Simulation summary

formula & space group & system & functional & remark & result \\
\hline
orthorhombic TlBiCr2O6 & No. 25 & at the lattice parameters of TlBiMo2O6 & DFT-r2SCAN & - & density of states N(E) averaged over approximately EF ± 0.2 eV 0.401 states/eV per atom; spin polarisation in the vicinity of the Fermi level 84.54 %; maximum spin magnetic moment on a single atom 2.413 μ_B \\
Ba2TiNbO6 & P4/mmm & at 7.5 GPa & AM05 & - & density of states N(E) averaged over approximately EF ± 0.2 eV 0.186 states/eV per atom \\
hexagonal WReS2Se2 & No. 187 & - & optB88-vdW & - & density of states N(E) averaged over approximately EF ± 0.2 eV 0.472 states/eV per atom \\
monoclinic ordered CuS0.8Te0.2 & No. 8 & - & PBE+D3(BJ) & - & density of states N(E) averaged over approximately EF ± 0.2 eV 0.751 states/eV per atom \\
trigonal Ba2HfVS6 & No. 164 & - & DFT (LDA) & doubtful & density of states N(E) averaged over approximately EF ± 0.2 eV 0.346 states/eV per atom; maximum spin magnetic moment on a single atom 0.040 μ_B \\
trigonal HfSnSO & No. 156 & - & DFT-PBE & - & density of states N(E) averaged over approximately EF ± 0.2 eV 0.693 states/eV per atom; average electron speed at the Fermi level 3.470 10⁵ m/s \\
tetragonal IrCoAl2 & No. 123 & [100] axis strained uniaxially by +2.4% & DFT-PBEsol & - & density of states N(E) averaged over approximately EF ± 0.2 eV 0.325 states/eV per atom; average electron speed at the Fermi level 3.883 10⁵ m/s; spin polarisation in the vicinity of the Fermi level 10.49 %; maximum spin magnetic moment on a single atom 0.227 μ_B; total energy per atom referenced to zero strain 5.867 meV/atom; σ_uniaxial (tensile > 0) 5.988 GPa \\
rhombohedral CdAl4 & No. 166 & +2% strain along the [11-20] axis, no transverse cell relaxation & DFT-PBE & - & density of states N(E) averaged over approximately EF ± 0.2 eV 0.424 states/eV per atom \\
LiHN2O6 & R32 & - & PBE+D3 & doubtful & density of states N(E) averaged over approximately EF ± 0.2 eV 0.518 states/eV per atom \\
CsCl-type RhAl & - & at a pressure of 6 GPa & rSCAN & - & density of states N(E) averaged over approximately EF ± 0.2 eV 0.241 states/eV per atom; average electron speed at the Fermi level 6.239 10⁵ m/s \\
orthorhombic Cu5NiSn2 & No. 25 & +2.4% strain along the [001] axis, no transverse cell relaxation & DFT-PBEsol & - & density of states N(E) averaged over approximately EF ± 0.2 eV 0.344 states/eV per atom; σ_uniaxial (tensile > 0) 3.719 GPa \\
hexagonal VNbC2 & No. 187 & - & DFT-PBE & - & density of states N(E) averaged over approximately EF ± 0.2 eV 0.534 states/eV per atom; average electron speed at the Fermi level 4.000 10⁵ m/s \\
orthorhombic ordered Ni2In0.5Ga0.5Sn & No. 47 & - & DFT-PBEsol & - & density of states N(E) averaged over approximately EF ± 0.2 eV 0.331 states/eV per atom \\
orthorhombic Ta3CN2 & No. 38 & biaxial ε∥ = -3.6%, (001) plane & DFT-PBEsol & - & density of states N(E) averaged over approximately EF ± 0.2 eV 0.210 states/eV per atom; total energy per atom referenced to zero strain 63.34 meV/atom; mean in-plane stress σ∥ (positive = tensile) -25.36 GPa \\
TiP-type ZrAs & - & - & DFT-r2SCAN & - & density of states N(E) averaged over approximately EF ± 0.2 eV 0.329 states/eV per atom \\
monoclinic ordered Ta0.25Nb0.75Si0.75Ge0.25 & No. 6 & [001] axis strained uniaxially by +2.4% & SCAN & - & density of states N(E) averaged over approximately EF ± 0.2 eV 0.411 states/eV per atom \\